Calculated properties

r²SCAN+rVV10 predicts that t-HfO2:Ba (P42/nmc) with 9.38% Ba on the cation sublattice and 4.69% charge-compensating V_O on the O sublattice (fully relaxed, single Hf29Ba3O61 SQS) (remark: not checked against measurements; the tetragonal cell is distorted, and is tetragonal only on average) has a bulk modulus K (VRH) of 175 GPa and a polycrystalline shear modulus in the Hill approximation of 60 GPa.
HSE06 gives ZrO2 (polar orthorhombic Pca2₁) doped with Ni on 9.38% of the cation sublattice and charge-balanced by vacancies on 4.69% of O sites (fully relaxed, single Zr29Ni3O61 SQS) (remark: not checked against measurements) a bulk modulus K (VRH) of 172 GPa and a polycrystalline shear modulus in the Hill approximation of 80 GPa.
PBEsol predicts that polar orthorhombic (space group No. 29) Hf0.5Zr0.5O2 co-substituted with Al (3.12% of cation sites) and Y (3.12% of cation sites) plus compensating O-site vacancies (1.56% of O sites) (fully relaxed, single Hf15Zr15AlYO63 SQS) (remark: not checked against measurements) has a bulk modulus K (VRH) of 201 GPa and a polycrystalline shear modulus in the Hill approximation of 98 GPa.
r²SCAN+rVV10 gives Sr- and Ta-codoped o-ZrO2 (Pca2₁), Sr at 3.12% and Ta at 6.25% of the cation sublattice (fully relaxed, single Zr29Ta2SrO64 SQS) (remark: not checked against measurements) a bulk modulus K (VRH) of 203 GPa and a polycrystalline shear modulus in the Hill approximation of 105 GPa.
LDA gives Si- and Sn-codoped o-HfO2 (Pca2₁), Si at 3.12% and Sn at 3.12% of the cation sublattice (fully relaxed, single Hf30SiSnO64 SQS) (remark: not checked against measurements) a bulk modulus K (VRH) of 218 GPa and a polycrystalline shear modulus in the Hill approximation of 110 GPa.
r²SCAN+rVV10 gives the tetragonal polymorph of HfO2 (P42/nmc) with 12.5% of its cation sites taken by Lu and 12.5% by Nb (fully relaxed, single Hf24Lu4Nb4O64 SQS) (remark: not checked against measurements) a bulk modulus K (VRH) of 202 GPa and a polycrystalline shear modulus in the Hill approximation of 62 GPa.
LDA gives HfO2 (polar orthorhombic Pca2₁) doped with Sc on 12.5% of the cation sublattice and charge-balanced by vacancies on 3.12% of O sites (fully relaxed, single Hf28Sc4O62 SQS) (remark: not checked against measurements) a bulk modulus K (VRH) of 228 GPa and a polycrystalline shear modulus in the Hill approximation of 103 GPa.
r²SCAN+rVV10 predicts that tetragonal P42/nmc ZrO2 co-doped with Ga on 6.25% of cation sites and F on 3.12% of anion sites (fully relaxed, single Zr30Ga2O62F2 SQS) (remark: not checked against measurements) has a bulk modulus K (VRH) of 158 GPa and a polycrystalline shear modulus in the Hill approximation of 62 GPa.